At the r2SCAN level, magnesium hafnium boride (MgHfB4) [P6/mmm] shows an unscreened Drude plasma energy of 4.89 eV, a smallest principal Drude plasma energy ħω_p of 4.59 eV, a lowest-energy plasmon of 19.98 eV, an onset of interband transitions of 0.82 eV, a percentage of solar radiation absorbed by an opaque slab of 54 % and a visible light transmission (VLT) through a 10 nm film of 42 %.

According to r2SCAN, CrIr3 intermetallic [P63/mmc] has a volume-normalised absorption cross-section of a small spherical particle in water over 400–700 nm of 5.8 μm²/μm³ and a volume-normalised absorption cross-section of a small spherical particle in water over 700–1350 nm of 3.7 μm²/μm³.